Computed values

Calculations on the (010) face of Mg<sub>2</sub>CdZnO<sub>4</sub> in #8 (8.3 Å film) with r2SCAN yield a conduction band minimum below the vacuum level of 3.7 eV.
Calculations on the (100) face of β-RbCrCl<sub>3</sub> in #12 (18.0 Å film) with PBEsol (remark: not the ground state) yield a conduction band minimum below the vacuum level of 3.1 eV.